{"compound": "NiAs2O4", "space_group": "P42/mbc", "method": "r²SCAN+U", "calculated minimum direct energy gap [eV]": 3.33, "calculated energy gap including spin-orbit interaction [eV]": 3.17}
{"compound": "Sr2GeO4", "space_group": "P21/c", "method": "r²SCANh", "calculated minimum direct energy gap [eV]": 5.42, "calculated density [g/cm³]": 4.99, "energy above the lowest-energy combination of other phases [meV/atom]": -51}
{"compound": "SrHf(PO4)2", "space_group": "C2/m", "method": "HSE06", "calculated minimum direct energy gap [eV]": 6.63}
{"compound": "NbVO5", "space_group": "Pnma", "method": "r2SCAN", "calculated minimum direct energy gap [eV]": 2.36}
{"compound": "BiInS2", "space_group": "P21/c", "method": "HSE06", "calculated minimum direct energy gap [eV]": 1.45, "calculated density [g/cm³]": 5.87, "energy above the lowest-energy combination of other phases [meV/atom]": 112}
{"compound": "SrTe3O8", "space_group": "P42/m", "method": "HSE06+D3", "calculated minimum direct energy gap [eV]": 3.98, "calculated energy gap including spin-orbit interaction [eV]": 3.89, "calculated density [g/cm³]": 6.45, "energy above the lowest-energy combination of other phases [meV/atom]": -39}
{"compound": "Mg3TeO6", "space_group": "R-3", "method": "HSE06", "calculated minimum direct energy gap [eV]": 5.45, "calculated energy gap including spin-orbit interaction [eV]": 5.22, "calculated density [g/cm³]": 4.48, "energy above the lowest-energy combination of other phases [meV/atom]": -54, "measured": "density 4.47 g/cm³ (rhombohedral Mg3TeO6 type, X-ray density)"}
{"compound": "InSbS", "space_group": "C2/m", "method": "HSE06", "calculated minimum direct energy gap [eV]": 1.89, "calculated energy gap including spin-orbit interaction [eV]": 1.34}